{"compound": "Ni7Co2Fe2Cu", "space_group": "P-4m2", "method": "MS2", "N(E) within ~0.4 eV of E_F [states/eV per atom]": 0.579, "degree of spin polarisation around E_F [%]": -47.98, "maximum site-projected spin moment [μ_B]": 2.956}
{"compound": "MgSiN2", "space_group": "R-3m", "method": "MACE-MPA-0+D3(BJ) (machine-learned potential)", "energy relative to the Pna21 phase [meV/atom]": 213.6}
{"compound": "WO3", "space_group": "Pm-3m", "system": "+2% biaxial strain in the (001) plane, other dimensions held", "experimental value": "unstrained WO3 (P21/c): smallest direct gap 3.5 eV (direct optical gap, photoelectrochemical)", "method": "GW (G₀W₀@PBE)", "computed minimum direct band gap [eV]": 1.747}
{"compound": "AlGaGd2O6", "space_group": "C2/m", "method": "GGA-PBEsol", "heat of formation [eV/atom]": -2.9}